With r2SCAN meta-GGA, we obtain for one impact of a neutral 50 eV Ar atom on free monolayer of h-BN (incident at 30° from the normal, on a line that passes 1.61 Å from B at the top and 0.39 Å from N at the top, slab at 0 K) (remark: not checked against measurements; one trajectory, not a mean) a ΔE from the pre-impact slab and free projectile to the relaxed slab and everything that left it, at rest of 12.68 eV.

Calculations on interstitial O near the a-HfO2/a-Al2O3 interface (1.5 Å into a-Al2O3 from interface 1, q = +2: 2 O neighbors, q = -2: 2 Al + 1 Hf neighbors, E_F = E_VBM(a-HfO2), O2 molecule reference) with r2SCAN meta-GGA (remark: one site in one model; not converged with the cell's size; not checked against measurements) yield a defect formation energy in charge state -1 of 1.88 eV and a defect formation energy in charge state -2 of 2.49 eV.

Calculations on CdS [F-43m] (in tension along [111], other stresses relaxed) with r2SCAN meta-GGA yield an interatomic distance of the most elongated Cd-S neighbor pair at 0% strain in tension of 2.544 Å, an interatomic distance of the most elongated Cd-S neighbor pair at 1% strain in tension of 2.550 Å, an interatomic distance of the most elongated Cd-S neighbor pair at 2.5% strain in tension of 2.560 Å, an interatomic distance of the most elongated Cd-S neighbor pair at 5% strain in tension of 2.582 Å, an interatomic distance of the most elongated Cd-S neighbor pair at 7.5% strain in tension of 2.611 Å and an interatomic distance of the most elongated Cd-S neighbor pair at 10% strain in tension of 2.648 Å.

With harmonic transition-state theory on r2SCAN+rVV10//rev-vdW-DF2, we obtain for the dissociation of adsorbed SiHCl3 into adsorbed SiHCl2 and Cl on O-covered, Si-terminated tetragonal MoSi2(112) (12.1 O nm⁻²) (in-plane cell area 1.24 nm²) (remark: the same calculation in rev-vdW-DF2 missed its lab check on clean surfaces' barriers; the layer has a lower arrangement that the search missed; the surface itself rearranges; may include a further rebuilding of the surface; the barrier may be too low, as DFT didn't follow the whole path) a log10 of the reactive sticking coefficient at 300 °C, neglecting site blocking by the layer of -11.2.

With r2SCAN+rVV10, we obtain for wurtzite GaN with Zn on 8.33% of the cation sites and Zr on 8.33% of the cation sites ((0001) film at 0% biaxial strain, one quasi-random Ga40Zn4Zr4N48 cell, uniform polarization reversal through the layered hexagonal structure) (remark: this method missed its lab check; real films switch at far lower fields) an intrinsic coercive field from the maximum slope of the switching path, forward of 36.9 MV/cm and an ideal coercive field from the steepest point of the switching energy profile, backward of 36.7 MV/cm.

With binary-encounter-Bethe (BEB) theory on G0W0 levels//ωB97X-D3(BJ), we obtain for gaseous nPrOH (name: 1-propanol) (remark: not checked against measurements) a total EI cross section (12 eV) of 0.0895 Å², a total EI cross section (15 eV) of 0.983 Å², a total EI cross section (20 eV) of 3.26 Å², a total EI cross section (30 eV) of 6.85 Å², a total EI cross section (50 eV) of 9.96 Å² and a total EI cross section (70 eV) of 10.7 Å².

Calculations on the gas-phase protolysis MoCp2Cl2 + N2H4 → Mo(NH2NH)CpCl2 + CpH with ωB97M-V//ωB97X-D3(BJ) (remark: this method missed its lab check on activation energies; a far lower saddle may exist) yield an enthalpy of the transition state at 298 K relative to the separated reactants for step 1 of 2 on the triplet pathway of 92.4 kJ/mol.

Calculations on an Y–vacancy defect pair (Y_La–V_O) in A-La2O3 (charge +1, spin 1/2, on the O site with 6 La at a mean 2.73 Å, about Cs symmetry, nucleus: O with 1 Y at 2.26 Å and 3 La at 2.37 to 2.50 Å, 3.65 Å from the atom with the most spin, mean of 2 alike) with HSE06 hybrid DFT yield a smallest-magnitude principal value of the ¹⁷O hyperfine tensor of -4.02 MHz, a ¹⁷O A-tensor eigenvalue of intermediate magnitude of -4.06 MHz, an oxygen-17 hyperfine interaction tensor eigenvalue farthest from zero of -8.96 MHz and a core-polarization contribution to the ¹⁷O isotropic hyperfine coupling constant of 1.03 MHz.

Calculations on a Zn atom (bonded to 4 O; 3.24 Å from the defect) at an O vacancy holding one H (charge +1; as H on metal; the missing O was bonded to 3 Ga; nearest metals Ga at 1.9 Å, Ga at 2.4 Å, Ga at 2.8 Å, Zn at 2.9 Å and Zn at 3.4 Å) in a-GaZnO (Ga:Zn = 1:1) with r2SCAN meta-GGA (remark: such values missed their lab check; a learned potential made the glass) yield a C_Q(⁶⁷Zn) of 29.1 MHz and an asymmetry η_Q of the quadrupole coupling tensor of 0.27.

Calculations on I-doped CdTe (F-43m, 9.0×10²⁰ cm⁻³, 6.25% of Te sites substituted) (periodically arranged neutral impurities, cell dimensions from r2SCAN+rVV10 for the undoped crystal, no spin-orbit interaction) with r2SCAN meta-GGA (remark: not checked against measurements) yield a Fermi level relative to the conduction band minimum in the rigid-band model of the undoped host with the same number of electrons of 1.141 eV and a Fermi-level density of states N(E_F) for the same number of electrons in rigid host bands of 5.1e+21 per eV per cm³.

Calculations on a N interstitial in ordered Hf0.5Zr0.5O2 [Pc, No. 7] (overall spin moment 1 μB when the defect charge is -2, 0 μB when it is -3) with DD-r2SCAN (remark: one charge is never the lowest (negative U); the same atoms are lower as another defect) yield a charge-state transition level (-2/-3) referenced to the VBM of 3.18 eV and a charge-state transition level (-2/-3) under the CBM of 3.15 eV.

With r2SCAN on r2SCAN+rVV10 geometries, we obtain for a C atom (bonded to H and 2 C, and to 3 Ru of the surface; one of 2 alike) of intact adsorbed NiCp2 on bare Ru(0001) surface (adsorbed at an areal density of 0.99/nm²) (remark: partly dissociated, with a bond stretched by over 18%) a Bader effective charge of carbon in the ground state of -0.20 e, a Bader charge of C with the core hole (hole charge included) of -1.18 e, a change in adsorbate Bader electron population from the ground state to the core-hole state (overestimates electron transfer) of 0.86 and an initial-state ΔBE(C 1s) range across like atoms (max − min) of 0.11 eV.

With r2SCAN ΔSCF on r2SCAN+rVV10 geometries, we obtain for a surface O atom (bonded to H and 2 Zr, and to Hf of the adsorbate; 0.2 Å above the adsorbate-free surface's top heavy atom) beside the adsorbed product of the step O-Hf(NMe2)3* + H2O → O-Hf(NMe2)2(OH)* + HNMe2 (earlier: Hf(NMe2)4 binds at O-H and loses NMe2 as HNMe2) on surface-hydroxylated m-ZrO2(001) (7.5 OH_br/nm²) (adsorbed at an areal density of 0.93/nm²) (remark: its lab check passed, but had no case like this; the product may have lower forms) an O 1s core-level binding energy (CLBE, from the surface's pre-adsorption vacuum level, aligned to one measured peak) of 536.94 eV, an oxygen 1s core-electron binding energy shift (ΔCEBE) from the same level in the substrate of 1.92 eV, an initial-state component of the O 1s binding energy shift with respect to the substrate line of 0.87 eV and an O 1s XPS shift due to final-state effects, measured from the substrate's own peak of 1.05 eV.

With DLPNO-CCSD(T)/CBS//B3LYP-D4 plus ωB97M-V/SMD solvation, we obtain for the aqueous cleavage of the Si-N bond of SiF2-NH in the ring SiF2NH(SiH2NH) (a cluster model of silicon nitride) by HF2⁻ (3 further explicit waters, etchant at 1 mol/L, associative path) (remark: this method missed its lab check; the change with temperature is unreliable; rough, as its top isn't a saddle; ωB97M-V's Si-N barriers are far below those from measured etch rates) a log10(k_Eyring/s⁻¹) per bond at 80 °C with 1 mol/L etchant of 7.1.

Calculations on the reaction Si-C + CH3OH → Si-OCH3 + H-C of one molecule with one Si-C bond in non-crystalline SiOCN with 11 atom % H (represented by Si40O40N18C10H14) (scission of a representative 1.84 Å bond, with 1 O and 3 C around the attacked silicon and 2 H and 2 Si around the leaving carbon, whose other bonds lie 105°, 109° and 114° from it) with r2SCAN on r2SCAN+rVV10 geometries (remark: barely checked against measurements; the glass is a bond-switching model; probably about 0.2 eV too low, to judge by coupled cluster on molecules) yield a ΔE‡ (relative to the separated gas molecule and glass) of 3.07 eV and a barrier to reaction from the molecule's energetically most favourable state beside the bond of 3.52 eV.

With LAK on r2SCAN geometries, we obtain for an O atom (bonded to 2 In and 1 Zn; 2.57 Å from the defect) at interstitial H (charge -1; as H on metal; nearest metals Ga at 1.7 Å, Zn at 1.8 Å, Ga at 2.7 Å, Ga at 3.1 Å and In at 3.2 Å) in amorphous mixed oxide of indium, gallium and zinc in the atomic proportions 2:3:1 (remark: such values missed their lab check; a learned potential made the glass; usually not the lowest form at this charge; the sign means little, as η is near 1) a ¹⁷O quadrupole coupling constant (C_Q) of -2.32 MHz.